crystal	space group	case	method	remark	result	experiment
LaRh2B2N	I4/mmm	-	r²SCAN+D3(BJ)-ATM	-	volume 12.5 Å³ per atom	-
tantalum pentoxide (Ta2O5)	Pmmn, No. 59	under uniaxial strain of +2% in the [001] direction	PET-MAD-S 1.6 (machine-learned potential)	-	energy relative to the unstrained cell 5.148 meV/atom; uniaxial stress, positive in tension 5.491 GPa	-
Ba2Al4Si3Sn	P-4m2, No. 115	-	PET-MAD-S 1.6 (machine-learned potential)	-	lowest optical phonon at the zone centre (negative if imaginary) 65.19 cm⁻¹	-
In2GaAlAs3P	Cm, No. 8	biaxially strained by -1% in the (001) plane	HSE	-	volume 24.6 Å³ per atom	-
Co4Ni5PtCu2	I4/mmm, No. 139	-	r²SCAN	-	calculated band gap 0.00 eV	-
germanium diselenide (GeSe2)	P-3m1, No. 164	-	LDA	-	highest zone-centre vibration of the computed cell 281.1 cm⁻¹	-
HfTiSi2S8	I-4m2, No. 119	-	r²SCAN	-	volume 20.1 Å³ per atom	-
HfZrVN2	R3m, No. 160	-	GGA-PBEsol	-	lowest optical phonon at the zone centre (negative if imaginary) 108.4 cm⁻¹; resistivity from phonons at 300 K (in the basal plane) 44.49 μΩ cm; resistivity from phonons at 300 K (along c) 18.42 μΩ cm; electron-phonon coupling constant λ 0.477; electrons' mean free path at 300 K 4.568 nm	-
Ag2Ga2SeSTe2	C2, No. 5	biaxially strained by -0.5% in the (001) plane	HSE	-	lattice constant a 12.75 Å; lattice constant b 6.267 Å; lattice constant c 6.054 Å; density 5.577 g/cm³; mean distance to the nearest neighbour 2.476 Å; shortest distance from Se to its first shell of neighbours 2.442 Å	-
CsRb2PF6	R3	-	SevenNet-0 (machine-learned potential)	-	lowest optical phonon at the zone centre (negative if imaginary) 52.85 cm⁻¹	-
Ti4ZnC2Sb	P-6m2	-	vdW-DF2	-	formation energy -0.56 eV per atom	-
InGaSSe	Pmn2_1, No. 31	-	r²SCAN	doubtful: it relaxed to a cell whose proportions differ from the given one's by over 8%	formation energy -0.66 eV per atom	-
MoN2	P63/mmc	+1.6% uniaxial strain along [1-100]	GGA-PBEsol	-	volume 9.4 Å³ per atom	-
Ruddlesden–Popper Sr3Ti2O7	I4/mmm	+1.6% biaxial strain in the (001) plane	GGA-PBEsol	-	energy relative to the unstrained cell 5.972 meV/atom; mean in-plane stress, positive in tension 4.543 GPa	-
zinc-blende SiGe	F-43m	+2% biaxial strain in the (110) plane	AM05	-	energy relative to the unstrained cell 9.423 meV/atom; mean in-plane stress, positive in tension 3.373 GPa	-
Lu2Al2GaN5	R-3m, No. 166	-	GGA-PBEsol	-	mean electron effective mass 0.35 electron masses	-
zinc oxide (ZnO)	P3m1, No. 156	-	r²SCAN	doubtful	static dielectric constant 9.2	ZnO (P63mc): static permittivity 8.8 (298 K)
ZnHgSn2O6	R3, No. 146	-	LDA	-	calculated band gap 0.32 eV	-
SrSc2HfO6	R-3, No. 148	-	MACE-MPA-0 (machine-learned potential)	-	shear modulus (Hill average) 50.83 GPa; Young's modulus (Hill average) 128.6 GPa; elastic constant C11 242.6 GPa; elastic constant C12 77.77 GPa; elastic constant C13 29.53 GPa; elastic constant C33 123.0 GPa	-
NaBC	P6_3/mmc, No. 194	+3% biaxial (0001) strain at constant perpendicular cell length	r²SCAN	-	mean distance to the nearest neighbour 2.001 Å; shortest distance from C to its first shell of neighbours 1.669 Å; longest distance from C to its first shell of neighbours 1.669 Å	-
BaTiF6	Fm-3m	-	SCAN+rVV10	-	formation energy -3.92 eV per atom	-
Sn2PbSi	P3m1, No. 156	-	HSE03	-	calculated band gap 0.00 eV	-
cubic cesium tantalate	-	-	revTPSS	-	volume 14.0 Å³ per atom	-
ZrTiRh	P4/nmm, No. 129	-	r²SCAN	-	density 7.763 g/cm³; mean distance to the nearest neighbour 2.738 Å; lattice constant a 3.152 Å; lattice constant c 10.42 Å; mean distance from the Rh site to its 13 nearest neighbours 2.918 Å	-